formula, system, method, remark, "adsorption energy prior to reaction, negative for binding [eV]", reaction energy with both reactants and products at infinite separation [eV], "reaction energy from separated reactants to adsorbed products, before desorption [eV]", desorption energy of the gaseous product [eV]
Cl-covered Si(001)-2×1, "reaction SiH3(g) + Cl* → SiH3Cl(g) (abstraction by a radical) at a surface Si atom, 2.36 nm² cell", HSE06-D3(BJ)//r2SCAN+rVV10, not checked against measurements, -0.18, -0.50, -0.84, 0.33